DFT results

Pd3Pt2Sn2 (C2/m, No. 12) by r2SCAN → nearest-neighbour bond length d(Pd–Sn) 2.67 angstrom, nearest-neighbour bond length d(Pt–Sn) 2.69 angstrom
NaAgCO3 (C2/c) by r2SCAN → nearest-neighbour bond length d(C–O) 1.27 angstrom, nearest-neighbour bond length d(Ag–O) 2.08 angstrom, nearest-neighbour bond length d(Na–O) 2.27 angstrom
K2BaCdBi2 (Pmc21, No. 26) by r²SCAN+rVV10 → nearest-neighbour bond length d(Cd–Bi) 3.05 angstrom, nearest-neighbour bond length d(K–Bi) 3.41 angstrom, nearest-neighbour bond length d(Ba–Bi) 3.52 angstrom
Hf3Ni2Ru (P4/mmm, No. 123) by r2SCAN → nearest-neighbour bond length d(Hf–Ni) 2.72 angstrom, nearest-neighbour bond length d(Hf–Ru) 2.78 angstrom
Tl3PbCl5 (P41) by r²SCAN+rVV10 → nearest-neighbour bond length d(Pb–Cl) 2.80 angstrom, nearest-neighbour bond length d(Tl–Cl) 3.01 angstrom
ZrGeTeSe3 (Cmc21, No. 36) by r²SCAN+rVV10 → shortest Se–Se bond length 2.36 angstrom, nearest-neighbour bond length d(Ge–Se) 2.46 angstrom, nearest-neighbour bond length d(Ge–Te) 2.64 angstrom, nearest-neighbour bond length d(Zr–Se) 2.75 angstrom
Ga2GeBi (I-42d) by r²SCAN+rVV10 → nearest-neighbour bond length d(Ga–Ge) 2.45 angstrom, nearest-neighbour bond length d(Ga–Bi) 2.75 angstrom
Sr2GaAsSe5 (Cmc21, No. 36) by r²SCAN+rVV10 → nearest-neighbour bond length d(Ga–Se) 2.37 angstrom, nearest-neighbour bond length d(As–Se) 2.44 angstrom, nearest-neighbour bond length d(Sr–Se) 3.08 angstrom